Computed values

ordered Hf$_{0.5}$Zr$_{0.5}$NbGa [P4/mmm, no. 123] by r²SCAN -> near-Fermi-level density of states (DOS, window half-width ≈ 0.4 eV) 0.736 states/eV per atom
Al2InGa5As7Sb [Pm], +0.5% uniaxial strain along [001] by HSE (remark: doubtful: the result may owe much to the strain of another method's geometry) -> computed E$_g$^dir 0.362 eV
Ni6InGaN [P4/nmm] by PET-OMat-S (machine-learned potential) -> arithmetic mean of the Voigt and Reuss shear moduli 53.41 GPa, Hill-averaged Young's modulus 144.9 GPa, max. Γ phonon freq. (computed cell) 564.8 cm^-1, ΔE relative to the F$\bar{4}$3m configuration -15.57 meV per atom, Poisson's ratio (Voigt–Reuss–Hill average) 0.357, polycrystalline longitudinal elastic wave velocity v$_l$ 5.225 km s⁻¹
CH$_4$N$_2$Se [P4/nmm, no. 129], under an applied pressure of 1 GPa by HSE06+D3 -> computed E$_g$^dir 4.782 eV, m$_h$* (harmonic average over directions) 1.589 m0
MgTiFe$_4$ [F$\bar{4}$3m, no. 216], [111] axis strained uniaxially by +0.5% by SevenNet-0 (machine-learned potential) -> volume per atom 13 A^3/atom
SrSe2 [C2/c], on the lattice of CaSe2 by GGA-PBEsol -> computed electronic band gap 0.4 eV
Ba$_2$SO [Pmma, no. 51] by MACE-MPA-0 (machine-learned potential) -> volume per atom 27 A^3/atom
Pb$_2$Lu$_2$ZnW$_2$O$_{12}$ [R$\bar{3}$, no. 148] by GGA-PBEsol -> ΔE$_f$ -2.3 eV per atom
rhombohedral perovskite LaNiO$_3$ by GGA-PBEsol (remark: doubtful: the average over energy may be far from the value at the Fermi level itself, and can even change the other way) -> near-Fermi-level density of states (DOS, window half-width ≈ 0.2 eV) 0.390 states/eV per atom
chalcopyrite LiInSe2 [I-42d] by HSE12 -> computed E$_g$^dir 2.905 eV [experimental value: LiInSe2 (Pna21): band gap 2.85 eV]
Ag$_2$CaGe [Fm$\bar{3}$m, no. 225] by PET-OMAD-S (machine-learned potential) (remark: without LO-TO splitting) -> ω$_{max}$(Γ) 209 cm^-1
CaBi$_3$Fe$_3$TiO$_{12}$ [R3, no. 146] by BEEF-vdW -> net magnetization 0.7 μB/atom
WHfS4 [P-6m2] by rev-vdW-DF2 -> volume per atom 20 A^3/atom
Fe3Co3Pt2 [Fmmm] by r²SCAN (remark: doubtful: it relaxed to a cell whose proportions differ from the given one's by over 8%) -> net magnetization 2.0 μB/atom
CaCuFeGe$_2$ [I$\bar{4}$m2, no. 119], under biaxial strain of +1.2% in the (001) plane by GGA-PBEsol (remark: not the ground state) -> a 4.104 Å, cell parameter along the c axis 10.12 Å, calculated density 5.939 g/cc, mean distance to the closest neighbouring atom 2.554 Å, d$_{min}$(Ca–first shell) 3.174 Å, longest Ca bond length in the first coordination shell 3.257 Å
RuO$_4$ [C2/c, no. 15], under an applied pressure of 2 GPa by TASK -> m$_e$* 2.62 m0